Task: estimate the MACE-MPA-0 (machine-learned potential) result for the (110) surface of Pd7In3 (C2/m) (7.8 Å film).
Answer: E_surf 1.3 J/m2

Q: What does DFT (LDA) give for the (010) surface of Pb3TeO4I2 (Amm2) (11.4 Å film) (remark: doubtful: it includes the strain energy of another functional's geometry)?
A: The E_surf is 0.6 J/m2.